monoclinic MgSbF5 in #14
functional: r2SCAN meta-GGA
1D u_rms(Mg) at 298 K: 0.091 Å
1D u_rms(Sb) at 298 K: 0.088 Å
1D u_rms(F) at 298 K: 0.128 Å

orthorhombic CH3CsN2O in #19, electrons
functional: r2SCAN+SOC
Seebeck coefficient α for a doping density of 1e+18/cm³ at 900 K: -633 μV/K
Seebeck coefficient α for a doping density of 1e+19/cm³ at 900 K: -436 μV/K
Seebeck coefficient α for a doping density of 1e+20/cm³ at 900 K: -246 μV/K
Seebeck coefficient α for a doping density of 1e+21/cm³ at 900 K: -99 μV/K

Al2GeTe4 in I-4
functional: r2SCAN+SOC
remark: The undoped crystal's own electrons and holes change the coefficient by 10 μV/K or more up to 10¹⁸ per cm³ at 600 K and up to 10¹⁹ at 900 K, and the second set's often at heavier doping and lower temperature too. Those values hang on the gap, and on giving electrons and holes the same relaxation time. r2SCAN usually makes a gap too narrow. HSE06 gives these bands a gap of 0.88 eV
Seebeck coefficient α at room temperature without doping: 137 μV/K
Seebeck coefficient α at 600 K without doping: 86 μV/K
Seebeck coefficient α at 900 K without doping: 54 μV/K

monoclinic Ba2GeSe4 in #11
functional: r2SCAN+SOC
carrier concentration n = p in the undoped material at 900 K: 1.5e+15 per cm³

monoclinic Sm2MgIrO6 in #14
functional: PBEsol+U
highest infrared-active longitudinal optical mode frequency: 668 cm^-1

tetragonal SmPdSb2 in #129
functional: r2SCAN meta-GGA
resistivity ρa at room temperature: 40 μΩ·cm
ρc(300 K): 140 μΩ·cm

trigonal SrAt2 in #164
functional: r2SCAN+rVV10
average on-site force constant of Sr: 61 N/m
average on-site force constant of At: 39 N/m

rhombohedral TlErSe2 in #166
functional: r2SCAN and r2SCAN+rVV10
optical permittivity ε_opt: 7.45
ε_ionic: 13.5
refractive index n: 2.73
optical birefringence: 0.145
normal-incidence reflectance below the band gap: 0.215
high-frequency polarizability α∞: 18.2 Å³ per formula unit